Simulation summary

rVV10 predicts that MoVSe₄ in No. 187 has a magnetic moment of 0.16 Bohr magnetons per atom.
GGA-PBEsol predicts that CsNCO in No. 160 has an elastic stiffness c33 of 26.59 GPa, an elastic stiffness c44 of 2.18 GPa, a Hill-averaged Poisson ratio of 0.398, an aggregate compressional wave velocity V_P of 2.550 km/s, a transverse acoustic velocity v_T in polycrystalline form of 1.050 km/s and a Debye temperature Θ_D from the average sound velocity of 118.9 K.
GGA-PBEsol predicts that Al₅P₂AsN₂ in No. 119 (under 6 GPa pressure) has a volume per atom of 15.3 Å³ per atom.
OFR2 gives TiNb₅N₆ in No. 155 a ΔH_f of -1.46 eV/atom.
GGA-PBEsol predicts that ScRh3B2 in P6/mmm (+1.5% shear strain between [0001] and [1-100]) has a DOS near E_F (about ±0.2 eV) of 0.436 states/eV per atom, an energy relative to the unstrained structure of 1.015 meV atom⁻¹ and a shear component of the stress tensor of 1.752 GPa.
HSE06 hybrid DFT gives Ba₂AlNbO₆ in No. 225 (under 1.5 GPa pressure) a theoretical band gap E_g of 4.48 eV.
PET-MAD-S 1.6 (machine-learned potential) predicts that V2GeSi3 in Amm2 has an arithmetic mean of the Voigt and Reuss shear moduli of 135.1 GPa, an aggregate Young's modulus Y (VRH) of 319.4 GPa, a Hill-averaged Poisson ratio of 0.182, an aggregate compressional wave velocity V_P of 7.893 km/s, a transverse acoustic velocity v_T in polycrystalline form of 4.923 km/s and a Debye temperature Θ_D from the average sound velocity of 689.6 K.
HSE06 hybrid DFT predicts that AlMo₄ in No. 87 has a softest optical mode frequency at q = 0 (negative if unstable) of 188.6 cm-1.
GGA-PBEsol gives La₃CuGe₃ in No. 44 a DOS near E_F (about ±0.2 eV) of 0.815 states/eV per atom.
HSE06 hybrid DFT gives In2SnBi2 in C2/m (-0.5% biaxial strain in the (100) plane) a theoretical band gap E_g of 0.00 eV.
DFT-LDA gives Ba₂CuAuO₄ in No. 123 a theoretical band gap E_g of 0.00 eV.
HSE06 hybrid DFT predicts that ScNi₂P₂ in No. 139 has a theoretical band gap E_g of 0.00 eV.
SevenNet-l3i5 (machine-learned potential) predicts that LuNiSiN in No. 129 has an elastic stiffness c44 of 36.43 GPa, a Hill-averaged Poisson ratio of 0.397, an aggregate compressional wave velocity V_P of 4.926 km/s, a transverse acoustic velocity v_T in polycrystalline form of 2.039 km/s and a Debye temperature Θ_D from the average sound velocity of 287.2 K.
PET-MAD-S 1.6 (machine-learned potential) gives Ti₃Cu in No. 139 a ΔH_f of 0.03 eV/atom.
r2SCAN meta-GGA predicts that Ga₃BP₄ in No. 160 has a softest optical mode frequency at q = 0 (negative if unstable) of 73.48 cm-1.
rMS-RPBEl predicts that Co2Cd2Ge in P-3m1 has a DOS near E_F (about ±0.2 eV) of 0.744 states/eV per atom.
HSE06 hybrid DFT gives Mn₂FeSn₃ in No. 65 (remark: doubtful) a volume per atom of 21.1 Å³ per atom.
BEEF-vdW gives Zr₃Ti₃Ge₂P in No. 189 a ΔH_f of -0.91 eV/atom.
GAM predicts that Ta₅W in No. 123 has a DOS near E_F (about ±0.2 eV) of 1.119 states/eV per atom.
GGA-PBEsol gives Cs₂Mg₃Zr₂S₈ in No. 2 a volume per atom of 27.0 Å³ per atom.
GGA-PBEsol predicts that Cd₃Zn₃S₂Te₄ in No. 8 ((001)-plane biaxial strain: +1.5%, cell clamped out of plane) (remark: without LO-TO splitting) has a highest-frequency Γ mode without LO–TO splitting of 267 cm-1.
GGA-PBEsol gives Ag₂GeTe₂S in No. 36 (under 2 GPa pressure) a theoretical band gap E_g of 0.00 eV.
r2SCAN+rVV10 gives NaAcPb₂Se₂S₂ in No. 44 a volume per atom of 27.9 Å³ per atom.
MACE-MPA-0 (machine-learned potential) predicts that TaRu₃ in No. 194 has a volume per atom of 14.9 Å³ per atom.